Calculated properties

orthorhombic YFeO3 (No. 62) by r2SCAN + spin-orbit coupling -> magnetocrystalline anisotropy constant 0.021 MJ/m³, magnetic anisotropy energy (MAE) 0.0075 meV per magnetic atom [expt.: magnetic anisotropy constant = 0.053 MJ/m³ (orthorhombic perovskite, 293 K, uniaxial perpendicular anisotropy Ku)]
I4mm Pb2ZrTiO6(100) [perovskite (110)] on Pnma YScO3(001) by r2SCAN+rVV10 with HSE06 band edges (remark: this method missed its lab check) -> CBO (Pb2ZrTiO6 − YScO3) -2.59 eV
amorphous Ti0.9Al0.1O1.95/silicon stack by r2SCAN with hybrid band edges (remark: a learned potential made the glass; this method failed its lab check) -> CBO (Ti0.9Al0.1O1.95 − Si) 0.266 eV
Sr2FeAuO6 (No. 12) by r2SCAN + spin-orbit coupling -> magnetocrystalline anisotropy constant 0.041 MJ/m³, magnetic anisotropy energy (MAE) 0.032 meV per magnetic atom
BaAg2SnSe2S2 (No. 5) by r2SCAN+rVV10 -> root mean square displacement (RMSD) of Sn along the crystallographic a axis at 298 K 0.108 Å, rms displacement of Sn along the b axis at 298 K 0.111 Å, square root of the c-axis mean-square displacement (MSD) of Sn at 298 K 0.102 Å, root mean square displacement (RMSD) of Se along the crystallographic a axis at 298 K 0.124 Å, rms displacement of Se along the b axis at 298 K 0.118 Å, square root of the c-axis mean-square displacement (MSD) of Se at 298 K 0.115 Å
Y2AuZn (No. 123) by r2SCAN -> Vzz at the Au nucleus -8.92 ×10²¹ V/m², (Vxx − Vyy)/Vzz at the Au site 0.00, modulus of the gold nuclear quadrupole coupling e²Qq/h 118 MHz, highest zero-field quadrupole resonance frequency of the Au nuclei 59.0 MHz
CuC2N3 (No. 63), electrons in the conduction band by r2SCAN + spin-orbit coupling -> max. power factor/τ (Seebeck magnitude ≥ 100 μV/K, T = 900 K) 45 ×10¹⁰ W/(m K² s)
CaYIrAg (No. 99) by r2SCAN -> Vzz at the Ir nucleus 4.17 ×10²¹ V/m², (Vxx − Vyy)/Vzz at the Ir site 0.00, modulus of the iridium nuclear quadrupole coupling e²Qq/h 82.2 MHz, highest zero-field quadrupole resonance frequency of the Ir nuclei 41.1 MHz